Calculated properties

## Al₂Ga (I4/mmm), 7.5 GPa
PET-OMAD-S (machine-learned potential) results
remark: without LO-TO splitting
highest zone-center phonon: 327 cm-1